Computed values

- Si₂Cl₆/α-cristobalite SiO₂(101), surface groups: 2.4 OSiMe3 nm⁻² + 2.4 OH nm⁻², coverage 0.61 per nm², intact: RPBE-D3//r2SCAN+rVV10 (remark: not checked against measurements; distant slab atoms move, so it may depend on the cell's size; one of several forms of this termination) adsorption energy (negative if bound) -0.48 eV
- atomic F adsorbed on hydroxylated monoclinic HfO2(-111), with 2.3 terminal OH and 2.3 bridging OH per nm², coverage 0.76 per nm²: rev-vdW-DF2//r2SCAN+rVV10 (remark: not checked against measurements) adsorption energy (negative if bound) -3.04 eV, E(adsorbate/surface) − E(surface) − ½E(F₂) -1.86 eV
- TaBr₅/hydroxylated α-Al₂O₃(0001), bridging OH density 15.3 nm⁻², coverage 0.73 per nm², intact: ωB97M-V//r2SCAN+rVV10 (remark: not checked against measurements; at best metastable, as a reacted form is lower in r2SCAN+rVV10; a bond of the surface opens) adsorption energy (negative if bound) -1.30 eV
- Ru(acac)2(CO)2 adsorbed on Ru(0001) precovered with 1.9 acac per nm², 1.59 nm² cell, acac: acetylacetonate: RPBE//rev-vdW-DF2 (remark: the same calculation in rev-vdW-DF2 missed its lab check on clean surfaces) adsorption energy E_ads (negative = bound) 2.15 eV, ΔΔE_ads vs. clean surface (positive = weaker binding) 1.62 eV
- HfI₄ on the Si(100)-(2×1):H surface, one H on every dimer atom, coverage 0.85 per nm², intact: rev-vdW-DF2//r2SCAN+rVV10 (remark: not checked against measurements) adsorption energy (negative if bound) -0.47 eV
- tBuCOOH adsorbed on amorphous Si3N4 with 4.3 NH2 and 4.3 NH per nm², coverage 0.86 per nm², intact: r2SCAN+rVV10 (remark: not checked against measurements; one small patch, and a learned potential made the glass; the surface is metastable, as it has a lower form) adsorption energy (negative if bound) -1.08 eV
- NH₃/Mo(111) adsorption system: r2SCAN+rVV10//rev-vdW-DF2 (remark: the same calculation in rev-vdW-DF2 missed its lab check) adsorption energy E_ads (negative = bound) -1.20 eV
- O2 adsorbed on Ir(111) precovered with 2.9 CH2CHCH2 per nm², 1.03 nm² cell: rev-vdW-DF2 (remark: this method missed its lab check on clean surfaces) adsorption energy E_ads (negative = bound) -1.83 eV, ΔΔE_ads vs. clean surface (positive = weaker binding) -0.23 eV
- HexSH adsorbed on diamond(100)-(2×1), with one H on each dimer atom, coverage 0.99 per nm², intact: ωB97M-V//r2SCAN+rVV10 (remark: not checked against measurements) adsorption energy (negative if bound) -0.73 eV
- WI4 adsorbed on W(110): rev-vdW-DF2 (remark: this method missed its lab check; some starts fell apart, so it may be short-lived) adsorption energy E_ads (negative = bound) -7.26 eV, formation energy, ΔE_form, using solid W, HI gas and H₂ gas as references -7.42 eV
- PhSH adsorbed on bare β-Mo2N(001), coverage 0.69 per nm², intact: r2SCAN+rVV10 (remark: this method missed its lab check; the surface is metastable, as it has a lower form; at best metastable, as a reacted form is lower in r2SCAN+rVV10) adsorption energy (negative if bound) -3.19 eV
- CH₂CH₂CH₂CH₂CH₂ ring adsorbed on Cu(111): rev-vdW-DF2 (remark: this method missed its lab check) adsorption energy E_ads (negative = bound) -0.44 eV, energy of formation from CH₄(g) and H₂(g) 3.02 eV